Compound & Case & Theory & Remark & Result \\
\hline
clean copper (100) surface & ordered monolayer of the carboxylic acid C9H18O2 (R-COOH → RCOO* + ½ H2, R = octyl), 5.26 molecules/nm², 2 per cell & rev-vdW-DF2 & not checked against measurements & energy of reaction per attached molecule starting from the unfunctionalised substrate and the gas (negative if downhill) -1.52 eV; monolayer formation energy per unit area from the uncoated surface and the gas (negative if favourable) -8.0 eV/nm²; surface work function prior to functionalisation 4.82 eV \\
Al$_{2}$O$_{3}$(0001) (α phase, clean surface) & ordered monolayer of the phosphonic acid C6H7O3P (R-PO(OH)2 → RPO3H* + H*, R = phenyl, H* on a surface anion), 5.11 molecules/nm², 2 per cell & rev-vdW-DF2 & not checked against measurements; protons moved, so the layer isn't quite the equation's product; includes a rearrangement of the surface & energy of reaction per attached molecule starting from the unfunctionalised substrate and the gas (negative if downhill) -3.72 eV; monolayer formation energy per unit area from the uncoated surface and the gas (negative if favourable) -19.0 eV/nm² \\